First-principles data

Task: estimate the r2SCAN+SOC result for LaZnAl in Pnma (remark: doubtful: it includes the strain energy of another functional's geometry).
Answer: E_f -0.5 eV atom⁻¹

Q: What does LDA give for the Fe-Pt-Ni compound Fe₃PtNi₂ in P4/mmm (remark: doubtful: it includes the strain energy of another functional's geometry)?
A: The E_f is 0.0 eV atom⁻¹.

Q: What does MACE-MPA-0 (machine-learned potential) give for SnGe₈C in Cm?
A: The E_f is 0.2 eV atom⁻¹.

Task: estimate the rev-vdW-DF2 result for Pd₆Ge₂As in P-62m (remark: doubtful: it includes the strain energy of another functional's geometry).
Answer: E_f -0.4 eV atom⁻¹

Task: estimate the SCAN+rVV10 result for Ga₂In₂SeS₃ in Fmm2 (remark: doubtful: it includes the strain energy of another functional's geometry).
Answer: E_f -0.6 eV atom⁻¹

Task: estimate the LDA result for indium gallium aluminum antimonide (InGaAlSb₃) in P3m1 (remark: doubtful: it includes the strain energy of another functional's geometry).
Answer: E_f -0.1 eV atom⁻¹

Q: What does HSE06 give for Mg₂Ge₂PSb₂As in C2?
A: The E_f is -0.2 eV atom⁻¹.

Task: estimate the r²SCAN result for the Ru-Ir-Co compound RuIr₂Co₂ in R-3m.
Answer: E_f 0.1 eV atom⁻¹

Task: estimate the r2SCAN+rVV10 result for iron cobalt germanide (Fe₂Co₃Ge) in P-3m1 (remark: doubtful: it includes the strain energy of another functional's geometry).
Answer: E_f -0.2 eV atom⁻¹

Q: What does PBEsol give for the Y-Au-Al compound Y₅Au₄Al in P4/mmm?
A: The E_f is -0.8 eV atom⁻¹.

Q: What does r²SCAN give for molybdenum gallium boride (Mo₂GaB) in P6₃/mmc?
A: The E_f is -0.3 eV atom⁻¹.

Task: estimate the HSE06 result for palladium gold tin antimonide (PdAuSn₆Sb₂) in C2 (remark: doubtful: it includes the strain energy of another functional's geometry).
Answer: E_f -0.1 eV atom⁻¹